Calculated properties

monoclinic hafnium oxide in #14, Ta-Lu pair (Ta_Hf–Lu_Hf), charge +1, spin 1/2, about C1 symmetry, nucleus: Ta with 7 O at 1.91 to 2.21 Å, part of the defect, 3.71 Å from the atom with the most spin
functional: DD-PBE0 on HSE06 geometries
remark: transition-metal guests' couplings missed their lab check; the PAW potential made test molecules' isotropic parts too large; the isotropic part lacks core polarization
isotropic hyperfine coupling constant of ¹⁸¹Ta: -3.05 MHz